Calculated properties

1. Sc4Ir3Ag (P4/mmm), neutral Ir vacancy (8-fold site), 32-atom cell, from the pure elements: LDA (remark: doubtful: it includes the strain energy of another functional's geometry) E_f 2.72 eV
2. WMo3Se5Te3 (Pm), neutral tungsten antisite on the tellurium site (site 3 of 3), relative to the pure elements, supercell of 24 atoms: LDA (remark: doubtful: it includes the strain energy of another functional's geometry) E_f 5.41 eV